Simulation summary

CaGaAl2 (Pnma) by r²SCAN+rVV10 (remark: doubtful: it includes the strain energy of another functional's geometry) → formation energy -0.36 eV per atom